First-principles data

With LAK on r²SCAN geometries, we obtain for an O atom (bonded to 2 Ga and 1 Zn at 1.82 to 2.14 Å) in low-density amorphous InGaZnO4 (5.24 g/cm³) (pristine, quenched model 3) (remark: such values missed their lab check; a learned potential made the glass) a quadrupole coupling C_Q of ¹⁷O of -5.26 MHz.